* Si(100)-(2×1), with one H on each dimer atom versus amorphous SiO2 with 4.1 OH per nm², initial uptake of bis(cyclopentadienyl)dihydridomolybdenum with no inhibitor, precursor at 10 Pa: transition-state theory on rev-vdW-DF2//r2SCAN+rVV10 (no better than guessing on published processes) (remark: this method missed its lab check on sticking probabilities; first steps on ideal surfaces, not a film's selectivity; one patch of a glass that a learned potential made; the slab has a lower form; this approach missed its lab check on selectivity; uptake on H-terminated Si is rough; uptake on SiO2 may be too high) log₁₀[r_uptake(H-terminated Si)/r_uptake(SiO₂)] at 350 °C -6.0